Calculated properties

SF4 precursor or reactant on an unpassivated monoclinic HfO2(-111) surface, coverage 0.76 per nm², reacted: split into SF3 (on Hf and O) and F (on Hf), 1 S-F bond opened by RPBE-D3//r2SCAN+rVV10 (remark: not checked against measurements; other products may be lower) => reactive adsorption energy from the gas (negative if exothermic) -2.17 eV
CF(ads) on bare cubic-phase TaN(100), distorted, coverage 0.65 per nm², reacted: split into C (on N and Ta) and F (on Ta), 1 C-F bond opened by RPBE (remark: the same calculation in r2SCAN+rVV10 missed its lab check; the thin slab distorts; the surface is metastable, as it has a lower form; other products may be lower) => reactive adsorption energy from the gas (negative if exothermic) -6.62 eV
SiH2Cl2 adsorbed on fluorinated wurtzite ZnO(0001), with 5.6 bridging F per nm², coverage 0.92 per nm², reacted: split into SiH2FCl (with F from the surface, unbound) and Cl (on Zn), 1 Si-Cl bond opened by HSE06-D3//r2SCAN+rVV10 (remark: not checked against measurements; the slab has an unscreened polarization field; other products may be lower) => reactive adsorption energy from the gas (negative if exothermic) -1.92 eV
AlEt3 adsorbed on bare GaN(10-10), coverage 1.01 per nm², reacted: split into AlC2H5 (on Ga and N) and 2 × C2H5 (on Ga), 2 Al-C bonds opened by r2SCAN+rVV10 (remark: not checked against measurements; counts from the monomer, though the vapour can be largely dimers; other products may be lower) => reactive adsorption energy from the gas (negative if exothermic) -3.83 eV
GaMe3 adsorbed on bare amorphous Al2O3, coverage 0.90 per nm², reacted: split into GaC2H6 (on O) and CH3 (on Al), 1 Ga-C bond opened by HSE06-D3//r2SCAN+rVV10 (remark: not checked against measurements; one small patch, and a learned potential made the glass; other products may be lower) => reactive adsorption energy from the gas (negative if exothermic) -2.37 eV
CF2 on the clean TiO2-terminated tetragonal SrTiO3(001) surface, coverage 0.83 per nm², reacted: split into CF (on O and Ti) and F (on Sr and Ti), 1 C-F bond opened by HSE06-D3//r2SCAN+rVV10 (remark: not checked against measurements; the real surface's reconstruction is left out; other products may be lower) => reactive adsorption energy from the gas (negative if exothermic) -3.50 eV
GaMe3 adsorbed on bare Au(111), coverage 0.86 per nm², reacted: split into GaC2H6 (on Au) and CH3 (on Au), 1 Ga-C bond opened by vdW-DF2 (remark: the same calculation in r2SCAN+rVV10 missed its lab check; the product may have another structure in this method; the real surface's reconstruction is left out; other products may be lower) => reactive adsorption energy from the gas (negative if exothermic) -0.78 eV
O3 adsorbed on an α-cristobalite SiO2(101) slab carrying 4.9 NH2 per nm², coverage 0.61 per nm², reacted: split into NOH2 (with NH2 from the surface, unbound) and O2 (on Si), 1 O-O bond opened by r2SCAN+rVV10 (remark: not checked against measurements; the surface is metastable, as it has a lower form; other products may be lower) => reactive adsorption energy from the gas (negative if exothermic) -1.33 eV
adsorbed CF2 on Ge(110):H with every surface Ge site bearing one H, coverage 0.74 per nm², reacted: CHF2 (with H from the surface, on Ge) by RPBE-D3//r2SCAN+rVV10 (remark: not checked against measurements; other products may be lower) => reactive adsorption energy from the gas (negative if exothermic) -2.40 eV
NF3 on the unhydroxylated, clean rutile SnO2(110) slab, coverage 0.78 per nm², reacted: split into NO (with O from the surface, unbound) and 3 × F (on Sn), 3 F-N bonds opened by ωB97M-V//r2SCAN+rVV10 (remark: not checked against measurements; depends on the slab's thickness; other products may be lower) => reactive adsorption energy from the gas (negative if exothermic) -6.48 eV
ClF3/β-Si3N4(0001) adsorption system with site densities of 6.0 per nm² for OH and 6.0 per nm² for NH, coverage 0.67 per nm², reacted: split into F2Cl (unbound) and F (unbound), 1 Cl-F bond opened by r2SCAN+rVV10 (remark: not checked against measurements; the surface is metastable, as it has a lower form; other products may be lower) => reactive adsorption energy from the gas (negative if exothermic) -1.24 eV
SiMe3(NMe2) adsorbed on GaAs(100)-(2×2), ending in As dimers with one H each, coverage 0.78 per nm², reacted: SiC5H16N (with H from the surface, unbound) by rev-vdW-DF2//r2SCAN+rVV10 (remark: not checked against measurements; other products may be lower) => reactive adsorption energy from the gas (negative if exothermic) -0.71 eV
adsorbed BCl3 on Si(111):F with every surface Si site bearing one F, coverage 0.87 per nm², reacted: split into BFCl2 (with F from the surface, unbound) and Cl (on Si), 1 B-Cl bond opened by RPBE-D3//r2SCAN+rVV10 (remark: not checked against measurements; an idealized termination; other products may be lower) => reactive adsorption energy from the gas (negative if exothermic) -0.67 eV
HBr precursor or reactant on an unpassivated monoclinic ZrO2(001) surface, coverage 0.93 per nm², reacted: split into Br (on Zr) and H (on O), 1 Br-H bond opened by RPBE-D3//r2SCAN+rVV10 (remark: not checked against measurements; the surface is metastable, as it has a lower form) => reactive adsorption energy from the gas (negative if exothermic) -2.38 eV